Relaxed structures from a DFT study of C on Si's site near the interface of SiO2 on 4H-SiC(1-100)

They can include metastable forms and reference structures, such as a clean host or a free molecule. Learned potentials proposed many of the starting structures, and made any amorphous part.

A periodic cell (C81H4O69Si111, charge -1, net moment 1 μB), relaxed in r2SCAN:
265
Lattice="12.3112 0 0 0 10.0772 0 -0.1149 0.7693 25.09" pbc="T T T"
C 4.591 7.412 0.13
Si 7.49 5.183 0.161
C 7.725 7.079 0.192
C 1.507 7.196 0.232
H 3.014 10.044 0.204
Si 10.733 5.146 0.341
Si 1.567 5.314 0.307
C 4.476 4.672 0.387
C 10.733 7.037 0.366
C 5.893 4.534 1.024
Si 6.097 7.795 1.002
C 9.091 4.554 1.109
Si 3.113 7.783 1.087
Si 3.01 2.71 1.166
Si 6.071 2.666 1.156
Si 9.161 2.712 1.221
Si 12.287 2.659 1.158
C 0.017 4.545 1.15
C 3.155 4.594 1.169
Si 9.189 7.754 1.18
Si 12.287 7.756 1.164
C 12.218 9.636 1.193
C 3.004 9.657 1.232
C 6.174 9.69 1.155
C 9.182 9.654 1.175
Si 4.584 0.185 2.02
C 4.541 2.067 2.036
Si 1.473 0.193 2.054
Si 7.655 0.2 2.08
Si 10.709 0.189 2.086
C 1.488 2.075 2.06
C 7.631 2.091 2.077
C 10.727 2.092 2.066
Si 6.061 5.225 2.843
C 6.131 7.121 2.835
Si 3.071 5.244 2.923
Si 9.154 5.216 2.892
Si 12.284 5.204 2.925
C 3.056 7.13 2.901
C 9.195 7.111 2.938
C 12.28 7.102 2.933
Si 1.498 2.706 3.819
Si 4.562 2.702 3.804
Si 7.639 2.711 3.822
Si 10.729 2.707 3.825
C 1.514 4.595 3.818
C 4.577 4.593 3.823
C 7.617 4.598 3.778
C 10.717 4.595 3.796
Si 1.517 7.739 3.803
Si 4.595 7.744 3.766
Si 7.643 7.735 3.788
Si 10.738 7.733 3.818
C 1.486 9.627 3.831
C 4.587 9.63 3.811
C 7.658 9.624 3.841
C 10.724 9.624 3.849
Si 3.038 0.178 4.692
Si 6.115 0.183 4.7
Si 9.19 0.183 4.723
Si 12.268 0.182 4.718
C 3.03 2.077 4.706
C 6.105 2.078 4.697
C 9.189 2.083 4.716
C 12.266 2.082 4.715
Si 1.503 5.226 5.596
Si 4.58 5.227 5.582
Si 7.641 5.228 5.564
Si 10.727 5.227 5.575
C 1.505 7.119 5.601
C 4.59 7.121 5.572
C 7.657 7.12 5.58
C 10.737 7.117 5.6
Si 3.031 2.704 6.469
Si 6.115 2.704 6.456
Si 9.198 2.707 6.484
Si 12.263 2.707 6.479
C 3.041 4.594 6.495
C 6.112 4.591 6.466
C 9.192 4.597 6.469
C 12.26 4.597 6.486
Si 3.051 7.74 6.473
Si 6.124 7.744 6.464
Si 9.196 7.743 6.476
Si 12.273 7.741 6.489
C 3.037 9.629 6.481
C 6.123 9.632 6.482
C 9.202 9.632 6.501
C 12.268 9.629 6.499
C 4.578 2.077 7.33
Si 4.58 10.258 7.349
C 1.484 2.08 7.362
C 7.655 2.08 7.356
C 10.738 2.09 7.399
Si 1.496 10.261 7.37
Si 7.662 10.263 7.367
Si 10.739 10.266 7.391
Si 6.115 5.225 8.228
Si 9.199 5.229 8.25
C 6.137 7.117 8.243
Si 3.044 5.223 8.276
Si 12.254 5.226 8.27
C 3.053 7.117 8.27
C 9.203 7.123 8.263
C 12.266 7.119 8.284
Si 1.477 2.698 9.126
Si 4.585 2.705 9.078
Si 7.656 2.708 9.119
C 7.649 4.596 9.097
Si 1.505 7.743 9.15
Si 4.615 7.732 9.137
Si 7.668 7.749 9.147
C 4.589 9.617 9.123
C 7.673 9.634 9.147
Si 10.742 2.714 9.183
C 1.479 4.589 9.151
C 4.6 4.594 9.167
C 10.72 4.606 9.206
Si 10.723 7.749 9.177
C 1.492 9.63 9.157
C 10.748 9.638 9.177
C 3.044 2.049 9.917
C 6.101 2.071 9.962
C 9.188 2.08 10.025
Si 3.053 10.228 10.005
Si 6.121 10.264 9.993
Si 9.21 10.274 10.048
C -0.024 2.099 10.114
Si -0.032 10.271 10.084
Si 7.643 5.236 10.841
Si 1.476 5.236 10.917
C 1.511 7.127 10.935
C 4.66 7.115 10.93
C 7.676 7.135 10.938
Si 4.642 5.221 10.976
Si 10.713 5.259 11.014
C 10.706 7.152 10.993
Si 3.03 2.701 11.613
Si 6.061 2.678 11.713
C 3.028 4.589 11.745
Si 9.203 2.687 11.794
C 9.117 4.563 11.773
Si 3.105 7.7 11.773
Si -0.037 7.763 11.813
Si 6.169 7.803 11.832
C 3.069 9.57 11.793
C 6.133 9.677 11.765
C 9.217 9.696 11.844
Si -0.022 2.755 11.929
C 6.202 4.552 11.857
C -0.053 4.651 11.935
Si 9.171 7.818 11.876
C -0.025 9.627 11.888
C 4.51 2.092 12.595
C 7.597 2.119 12.634
C 1.606 2.05 12.654
C 10.727 2.09 12.722
Si 1.565 10.221 12.688
Si 4.585 10.278 12.653
Si 7.643 10.331 12.675
Si 10.758 10.294 12.8
O 8.696 4.946 13.147
O 3.28 6.931 13.231
O 12.228 7.104 13.319
Si 2.99 5.339 13.449
Si 7.151 4.453 13.519
O 6.381 7.5 13.465
O 8.973 7.565 13.512
Si 0.079 5.506 13.624
H 10.658 2.483 13.745
O 7.303 2.84 13.888
O 2.118 2.522 13.957
Si 3.761 2.778 14.129
H 4.619 9.822 14.059
O 1.565 5.253 14.196
O 1.729 9.711 14.218
O 7.606 9.725 14.193
O 4.002 4.407 14.326
Si 7.655 8.094 14.341
O 10.835 9.843 14.379
O 11.408 5.087 14.835
O 6.645 5.135 14.859
O 4.201 2.089 15.497
O 2.813 7.742 15.744
Si 1.779 9 15.665
O 7.659 7.821 15.936
Si 11.204 9.42 15.907
O 0.253 8.527 15.97
Si 11.375 4.689 16.405
Si 6.137 5.166 16.389
O 11.054 3.104 16.498
O 5.099 6.411 16.481
O 9.971 8.672 16.602
O 2.305 10.108 16.738
O 11.532 0.62 16.828
Si 4.003 7.528 16.844
Si 4.223 2.847 16.929
O 5.522 3.78 16.957
O 2.996 3.882 17.128
O 10.169 5.477 17.117
O 4.641 9.029 17.1
O 0.488 4.932 17.183
Si 8.519 8.36 17.245
O 7.468 5.262 17.251
Si 11.744 2.037 17.503
O 0.991 2.42 17.711
Si 3.603 10.155 17.724
O 4.199 1.574 17.938
Si 1.575 3.926 17.881
Si 8.83 5.542 18.026
O 7.806 9.657 17.958
O 3.254 7.112 18.223
O 8.684 7.151 18.349
O 11.117 2.165 18.976
O 8.93 4.371 19.158
O 3.179 9.603 19.186
O 1.859 4.296 19.427
Si 8.058 10.211 19.504
Si 3.348 8.027 19.567
O 9.635 9.794 19.608
O 7.946 1.797 19.786
O 4.844 7.801 20.114
Si 8.601 3.261 20.334
O 11.718 8.144 20.357
O 2.106 7.606 20.48
O 7.045 9.329 20.459
Si 11.338 2.171 20.586
Si 10.698 9.367 20.753
Si 1.288 4.326 20.947
O 9.954 2.821 21.119
O 0.271 3.068 21.096
O 0.455 5.72 21.099
Si 0.638 7.337 21.097
Si 6.11 8.106 21.081
O 11.558 10.714 21.07
O 6.919 6.696 21.235
O 7.792 4.191 21.423
O 9.676 8.969 21.928
O 2.548 4.152 22.005
Si 7.778 5.661 22.158
O 9.225 6.426 22.343
O 5.471 8.427 22.504
O 0.625 7.906 22.589
Si 9.358 7.893 23.065
O 2.926 9.041 23.059
Si 2.816 4.445 23.593
Si 1.432 8.815 23.644
Si 4.461 9.011 23.633
O 4.968 10.602 23.65
O 7.263 5.467 23.688
O 0.749 10.313 23.684
O 7.643 0.914 23.849
O 10.482 0.876 23.887
O 1.562 5.439 23.9
O 7.979 8.245 23.883
H 10.677 5.488 24.024
O 10.637 8.124 24.036
O 4.213 5.229 24.09
Si 6.157 1.142 24.538
Si 11.971 1.04 24.569
Si 9.057 1.212 24.601
O 2.781 3.159 24.616
O -0.112 2.661 24.77
O 5.963 2.751 24.751
O 9.071 2.834 24.813

A periodic cell (C81H4O69Si111, charge -1, net moment 1 μB), relaxed in r2SCAN:
265
Lattice="12.3112 0 0 0 10.0772 0 -0.1149 0.7693 25.09" pbc="T T T"
C 4.028 5.562 0.059
Si 7.586 5.111 0.228
C 7.738 7.023 0.206
C 4.46 7.063 0.151
C 1.438 7.219 0.231
H 3.041 10.051 0.167
Si 1.422 5.339 0.317
Si 10.74 5.136 0.362
C 10.722 7.03 0.38
Si 6.107 7.655 1.044
Si 3.11 2.876 1.077
C 9.178 4.521 1.136
C 3.082 4.83 1.064
Si 3.006 7.787 1.129
Si 6.134 2.707 1.152
Si 9.183 2.681 1.237
Si 12.304 2.669 1.155
C 6.208 4.495 1.174
C 12.288 4.548 1.192
Si 9.185 7.733 1.196
Si 12.25 7.782 1.186
C 3.036 9.648 1.189
C 6.144 9.579 1.168
C 9.188 9.624 1.182
C 12.229 9.661 1.194
Si 1.507 0.233 2.025
Si 4.594 0.203 2.014
C 1.571 2.141 1.991
C 4.567 2.103 1.997
Si 7.656 0.143 2.092
Si 10.714 0.186 2.095
C 7.656 2.02 2.085
C 10.757 2.076 2.074
Si 6.141 5.165 2.846
Si 9.181 5.189 2.919
Si 12.286 5.209 2.949
Si 3.086 5.289 2.893
C 6.144 7.081 2.864
C 12.283 7.112 2.944
C 3.048 7.168 2.92
C 9.205 7.093 2.952
Si 1.536 2.724 3.79
Si 4.58 2.716 3.781
Si 7.664 2.694 3.824
Si 10.749 2.703 3.831
C 1.542 4.613 3.805
C 4.591 4.601 3.796
C 7.67 4.578 3.844
C 10.74 4.589 3.827
Si 4.613 7.75 3.773
Si 7.655 7.711 3.808
Si 10.741 7.729 3.833
Si 1.512 7.762 3.817
C 4.597 9.64 3.804
C 1.502 9.654 3.81
C 7.669 9.599 3.858
C 10.737 9.618 3.855
Si 3.053 0.191 4.689
Si 6.127 0.183 4.702
Si 9.203 0.174 4.731
Si 12.284 0.192 4.711
C -0.012 2.089 4.699
C 3.052 2.084 4.694
C 6.117 2.076 4.691
C 9.213 2.069 4.726
Si 1.524 5.231 5.591
Si 4.598 5.224 5.565
Si 7.674 5.212 5.593
Si 10.743 5.222 5.596
C 1.514 7.128 5.604
C 4.6 7.123 5.571
C 7.671 7.106 5.598
C 10.748 7.114 5.612
Si -0.024 2.709 6.472
Si 3.049 2.707 6.46
Si 6.128 2.702 6.451
Si 9.217 2.703 6.49
C -0.027 4.598 6.489
C 3.06 4.598 6.49
C 6.124 4.588 6.469
C 9.219 4.591 6.502
Si -0.029 7.743 6.495
Si 3.064 7.743 6.474
Si 6.137 7.739 6.468
Si 9.208 7.738 6.489
C -0.027 9.632 6.494
C 3.049 9.632 6.477
C 6.133 9.629 6.483
C 9.216 9.627 6.508
C 4.591 2.077 7.328
Si 4.592 10.259 7.349
C 1.503 2.08 7.358
C 7.668 2.077 7.356
C 10.761 2.087 7.397
Si 1.51 10.263 7.368
Si 7.673 10.261 7.368
Si 10.755 10.265 7.391
Si 6.126 5.221 8.229
C 6.146 7.115 8.247
Si 3.059 5.223 8.273
Si 9.216 5.225 8.267
Si 12.271 5.225 8.273
C -0.034 7.119 8.288
C 3.064 7.118 8.269
C 9.214 7.119 8.274
Si 1.492 2.697 9.124
Si 4.596 2.704 9.076
Si 7.667 2.706 9.119
C 7.66 4.594 9.103
Si 4.624 7.731 9.139
C 4.598 9.615 9.124
C 7.683 9.632 9.149
Si 10.758 2.712 9.183
C 1.495 4.588 9.151
C 4.611 4.593 9.17
C 10.738 4.604 9.216
Si 1.517 7.743 9.15
Si 7.678 7.746 9.151
Si 10.734 7.747 9.183
C 1.504 9.63 9.156
C 10.76 9.637 9.178
C 3.056 2.046 9.917
C 6.112 2.069 9.962
C 9.201 2.079 10.024
Si 3.063 10.226 10.007
Si 6.131 10.262 9.994
Si 9.22 10.272 10.046
C -0.01 2.097 10.112
Si -0.02 10.27 10.084
Si 7.651 5.233 10.845
Si 1.487 5.234 10.916
C 1.521 7.126 10.935
C 4.666 7.112 10.933
C 7.683 7.132 10.943
Si 4.65 5.219 10.979
Si 10.724 5.256 11.019
C 10.715 7.15 10.999
Si 3.039 2.698 11.612
Si 6.07 2.675 11.712
C 3.036 4.586 11.748
Si 9.213 2.685 11.793
C 9.125 4.562 11.778
Si 3.113 7.696 11.776
Si -0.027 7.762 11.813
Si 6.176 7.8 11.834
C 3.076 9.567 11.797
C 6.14 9.674 11.766
C 9.224 9.693 11.842
Si -0.012 2.753 11.927
C 6.21 4.549 11.861
C -0.041 4.648 11.933
Si 9.178 7.815 11.879
C -0.018 9.625 11.887
C 4.518 2.089 12.595
C 7.606 2.116 12.633
C 1.614 2.048 12.651
C 10.737 2.087 12.719
Si 1.57 10.22 12.689
Si 4.593 10.275 12.654
Si 7.651 10.328 12.675
Si 10.763 10.291 12.795
O 8.702 4.943 13.152
O 3.282 6.926 13.235
O 12.244 7.104 13.319
Si 7.157 4.447 13.522
Si 2.991 5.333 13.452
O 6.384 7.496 13.467
O 8.976 7.563 13.517
Si 0.084 5.505 13.617
H 10.668 2.48 13.744
O 7.312 2.835 13.889
O 2.124 2.519 13.954
Si 3.768 2.773 14.126
H 4.627 9.82 14.06
O 1.566 5.245 14.201
O 1.72 9.717 14.224
O 7.611 9.722 14.194
O 4.006 4.401 14.329
Si 7.656 8.092 14.342
O 10.822 9.833 14.374
O 11.384 5.088 14.807
O 6.649 5.124 14.865
O 4.198 2.077 15.495
O 2.789 7.74 15.743
Si 1.756 8.999 15.667
O 7.648 7.817 15.938
Si 11.183 9.417 15.903
O 0.231 8.521 15.969
Si 11.335 4.686 16.373
Si 6.111 5.164 16.385
O 11.022 3.099 16.467
O 5.072 6.41 16.458
O 9.948 8.686 16.614
O 11.519 0.62 16.814
Si 3.983 7.527 16.834
O 2.278 10.098 16.753
Si 4.199 2.842 16.922
O 5.494 3.782 16.959
O 2.965 3.875 17.098
O 0.453 4.938 17.137
O 10.123 5.459 17.093
O 4.622 9.028 17.093
O 7.421 5.278 17.274
Si 8.499 8.354 17.253
Si 11.711 2.041 17.482
O 0.954 2.431 17.699
Si 3.586 10.15 17.725
Si 1.539 3.939 17.839
O 4.17 1.575 17.938
Si 8.799 5.534 18.025
O 7.763 9.635 17.979
O 3.243 7.107 18.218
O 8.677 7.145 18.354
O 11.07 2.163 18.95
O 8.894 4.357 19.152
O 3.185 9.595 19.195
O 1.808 4.345 19.376
Si 8.005 10.201 19.521
Si 3.33 8.013 19.565
O 9.585 9.811 19.629
O 7.884 1.787 19.797
O 4.818 7.767 20.133
Si 8.558 3.25 20.331
O 11.689 8.192 20.318
O 2.074 7.61 20.47
O 7.003 9.305 20.489
Si 11.3 2.182 20.558
Si 10.664 9.392 20.757
Si 1.205 4.386 20.878
O 0.226 3.103 21.043
O 0.348 5.763 21.022
O 11.534 0.658 21.063
O 9.915 2.808 21.104
Si 0.588 7.369 21.059
Si 6.096 8.049 21.088
O 6.921 6.659 21.252
O 7.771 4.175 21.433
O 2.453 4.294 21.943
O 9.669 8.968 21.946
Si 7.792 5.635 22.19
O 9.237 6.421 22.33
O 5.442 8.309 22.531
O 0.574 7.919 22.562
Si 9.358 7.877 23.075
O 2.887 8.963 23.077
Si 2.682 4.66 23.512
Si 1.366 8.811 23.64
Si 4.41 8.865 23.625
O 7.329 5.426 23.727
O 0.744 10.33 23.671
O 3.872 5.783 23.843
O 4.937 10.42 23.782
O 7.627 0.859 23.868
O 10.476 0.871 23.89
O 1.303 5.417 23.92
O 7.973 8.2 23.897
H 10.698 5.5 24.038
O 10.631 8.127 24.052
O 2.938 3.38 24.512
Si 6.15 1.067 24.583
Si 11.962 1.055 24.566
Si 9.047 1.186 24.611
O -0.099 2.673 24.76
O 5.961 2.675 24.776
O 9.067 2.806 24.823

A periodic cell (C81H4O69Si111, charge +1, net moment 1 μB), relaxed in r2SCAN:
265
Lattice="12.3112 0 0 0 10.0772 0 -0.1149 0.7693 25.09" pbc="T T T"
Si 7.516 5.167 0.13
C 4.596 7.525 0.139
C 7.732 7.071 0.185
C 1.503 7.186 0.228
H 3.018 10.032 0.179
Si 10.732 5.148 0.327
Si 1.533 5.309 0.295
C 4.467 4.671 0.39
C 10.731 7.038 0.358
C 5.859 4.578 1.016
Si 6.169 7.807 1.044
Si 12.28 2.655 1.147
C 0.019 4.543 1.144
C 9.088 4.552 1.098
Si 3.042 7.78 1.131
C 6.163 9.693 1.134
Si 6.073 2.65 1.156
Si 3.012 2.67 1.166
Si 9.167 2.71 1.208
C 3.188 4.631 1.16
Si 9.198 7.755 1.188
Si 12.273 7.758 1.174
C 12.222 9.639 1.184
C 3.022 9.653 1.21
C 9.178 9.657 1.163
Si 4.588 0.183 2.033
C 1.498 2.085 2.048
C 4.543 2.071 2.03
Si 1.471 0.186 2.053
Si 7.659 0.2 2.08
Si 10.709 0.189 2.086
C 7.621 2.106 2.065
C 10.727 2.092 2.055
C 6.137 7.122 2.834
Si 6.059 5.23 2.883
Si 9.157 5.219 2.895
Si 12.28 5.205 2.932
C 3.051 7.125 2.902
C 9.196 7.112 2.936
C 12.279 7.103 2.93
Si 3.078 5.24 2.962
Si 1.499 2.706 3.832
Si 4.563 2.7 3.826
Si 7.639 2.713 3.833
Si 10.729 2.708 3.826
C 1.517 4.595 3.812
C 4.58 4.592 3.834
C 7.616 4.599 3.774
C 10.716 4.595 3.788
Si 1.504 7.74 3.822
Si 4.596 7.748 3.784
Si 7.656 7.739 3.805
Si 10.738 7.735 3.829
C 1.49 9.63 3.821
C 4.587 9.632 3.805
C 7.657 9.629 3.832
C 10.725 9.626 3.842
Si 3.037 0.179 4.705
Si 6.118 0.183 4.713
Si 9.193 0.185 4.73
Si 12.267 0.183 4.724
C 3.031 2.077 4.704
C 6.106 2.078 4.695
C 9.189 2.085 4.707
C 12.267 2.083 4.706
Si 1.502 5.228 5.61
Si 4.58 5.228 5.607
Si 7.643 5.231 5.578
Si 10.727 5.228 5.583
C 1.505 7.12 5.599
C 4.59 7.122 5.568
C 7.657 7.122 5.578
C 10.738 7.119 5.597
Si 3.031 2.704 6.483
Si 6.117 2.704 6.47
Si 9.199 2.708 6.491
Si 12.264 2.708 6.487
C 3.04 4.595 6.496
C 6.115 4.592 6.467
C 9.193 4.598 6.465
C 12.261 4.598 6.48
Si 3.05 7.742 6.485
Si 6.126 7.747 6.475
Si 9.199 7.746 6.487
Si 12.271 7.743 6.501
C 3.037 9.63 6.478
C 6.123 9.633 6.479
C 9.203 9.634 6.496
C 12.27 9.631 6.494
C 4.579 2.078 7.329
C 1.484 2.08 7.359
C 7.656 2.081 7.353
C 10.739 2.09 7.393
Si 1.495 10.262 7.379
Si 4.58 10.26 7.359
Si 7.664 10.265 7.376
Si 10.74 10.268 7.398
Si 6.117 5.226 8.24
C 6.137 7.118 8.241
Si 3.044 5.224 8.289
Si 9.2 5.231 8.259
Si 12.255 5.228 8.278
C 3.054 7.118 8.267
C 9.203 7.124 8.261
C 12.266 7.12 8.282
Si 1.477 2.699 9.135
Si 4.585 2.706 9.088
Si 7.657 2.709 9.128
C 7.651 4.597 9.096
Si 4.615 7.734 9.145
C 4.589 9.617 9.122
C 7.674 9.635 9.145
Si 10.743 2.715 9.19
C 1.479 4.589 9.15
C 4.601 4.595 9.166
C 10.721 4.607 9.203
Si 1.505 7.744 9.157
Si 7.669 7.75 9.154
Si 10.724 7.75 9.185
C 1.493 9.631 9.155
C 10.748 9.639 9.174
C 3.044 2.049 9.916
C 6.103 2.072 9.962
C 9.189 2.081 10.024
Si 3.053 10.229 10.012
Si 6.122 10.265 10
C -0.024 2.1 10.112
Si -0.031 10.272 10.09
Si 9.21 10.275 10.053
Si 7.643 5.237 10.847
Si 1.476 5.237 10.925
C 1.512 7.128 10.933
C 4.66 7.115 10.928
C 7.676 7.136 10.936
Si 4.643 5.222 10.986
Si 10.715 5.26 11.021
C 10.707 7.152 10.992
Si 3.03 2.701 11.619
Si 6.061 2.679 11.719
C 3.029 4.59 11.746
Si 9.205 2.687 11.8
C 9.118 4.563 11.773
Si 3.106 7.7 11.777
Si -0.036 7.765 11.816
Si 6.17 7.803 11.835
C 3.07 9.571 11.792
C 6.133 9.677 11.765
C 9.217 9.696 11.843
Si -0.021 2.756 11.937
C 6.203 4.552 11.857
C -0.051 4.651 11.934
Si 9.172 7.819 11.879
C -0.025 9.628 11.886
C 4.51 2.091 12.594
C 7.598 2.118 12.635
C 1.607 2.05 12.656
C 10.728 2.09 12.723
Si 1.565 10.221 12.693
Si 4.586 10.277 12.657
Si 7.644 10.33 12.68
Si 10.759 10.294 12.803
O 8.698 4.947 13.145
O 3.282 6.93 13.23
O 12.229 7.105 13.317
Si 7.154 4.453 13.525
Si 2.992 5.338 13.456
O 6.381 7.495 13.463
O 8.972 7.562 13.51
Si 0.08 5.509 13.627
H 10.658 2.483 13.747
O 7.303 2.84 13.887
O 2.12 2.523 13.956
Si 3.764 2.776 14.132
H 4.62 9.817 14.06
O 1.565 5.252 14.197
O 1.729 9.705 14.218
O 7.606 9.719 14.194
O 4.007 4.404 14.326
Si 7.654 8.089 14.341
O 10.833 9.836 14.377
O 11.403 5.086 14.831
O 6.652 5.136 14.864
O 4.206 2.08 15.495
O 2.81 7.734 15.745
Si 1.775 8.992 15.665
O 7.656 7.812 15.935
Si 11.202 9.415 15.904
O 0.249 8.52 15.969
Si 11.372 4.691 16.4
Si 6.137 5.159 16.393
O 11.049 3.106 16.498
O 5.096 6.402 16.485
O 9.968 8.673 16.606
O 2.301 10.1 16.74
O 11.531 0.617 16.824
Si 4.001 7.519 16.84
Si 4.229 2.838 16.926
O 5.528 3.772 16.96
O 3.002 3.877 17.116
O 10.17 5.481 17.117
O 4.638 9.018 17.111
O 0.489 4.933 17.175
Si 8.516 8.355 17.238
O 7.463 5.259 17.264
Si 11.744 2.034 17.491
O 0.99 2.418 17.71
Si 3.601 10.152 17.719
O 4.197 1.569 17.94
Si 1.578 3.923 17.855
Si 8.831 5.546 18.021
O 7.796 9.652 17.954
O 3.252 7.1 18.225
O 8.68 7.154 18.354
O 11.118 2.154 18.972
O 8.938 4.381 19.167
O 3.176 9.602 19.189
O 1.864 4.296 19.41
Si 8.052 10.216 19.484
Si 3.335 8.025 19.553
O 9.626 9.796 19.607
O 7.943 1.797 19.782
O 4.82 7.796 20.145
Si 8.609 3.256 20.317
O 11.703 8.135 20.369
O 2.101 7.608 20.488
O 7.038 9.336 20.461
Si 11.336 2.162 20.574
Si 10.688 9.369 20.742
Si 1.277 4.315 20.909
Si 6.118 8.102 21.049
O 9.957 2.816 21.118
O 0.278 3.054 21.099
O 0.458 5.708 21.107
Si 0.63 7.326 21.08
O 11.554 10.707 21.078
O 6.924 6.698 21.236
O 7.796 4.178 21.426
O 9.664 8.973 21.929
O 2.553 4.144 21.994
Si 7.784 5.648 22.134
O 9.222 6.417 22.369
O 5.494 8.411 22.513
O 0.622 7.874 22.593
Si 9.358 7.895 23.055
O 2.921 9.025 23.052
Si 4.461 9.071 23.538
Si 2.77 4.425 23.564
Si 1.412 8.805 23.622
O 4.949 10.636 23.641
O 7.238 5.463 23.672
O 0.76 10.308 23.685
O 7.638 0.916 23.837
O 10.486 0.879 23.881
O 1.576 5.458 23.888
O 7.978 8.246 23.896
H 10.687 5.485 24.013
O 10.635 8.134 24.035
O 4.231 5.218 24.17
Si 6.165 1.158 24.518
Si 11.973 1.041 24.556
Si 9.061 1.213 24.585
O 2.806 3.168 24.606
O 5.953 2.766 24.742
O -0.093 2.662 24.759
O 9.062 2.834 24.801
